Calculated properties

Within DFT-r2SCAN, BiZn4Ba2As3 (P2_1/m, #11) is found to have a ρ of 6.51 g/cm³, an E_compound − E_competing phases of 11 meV/atom and a cohesive energy per atom of 2.83 eV per atom.